When SrZr₂Pt₂ [I4/mmm] is calculated with DFT (PBEsol), the product of resistivity and electron mean free path in the ab plane is 16.69 10⁻¹⁶ Ω m², the c-axis resistivity–mean free path product is 24.36 10⁻¹⁶ Ω m², the ν_H is 0.333, the speed of sound (longitudinal, polycrystalline) is 4.144 km s⁻¹, the transverse sound velocity v_t of the polycrystalline aggregate is 2.074 km s⁻¹ and the θ_D from the mean sound velocity is 242.8 K. When CuPtSn8 [C222] is calculated with HSE06 hybrid DFT, the formation energy per atom is -0.1 eV atom⁻¹.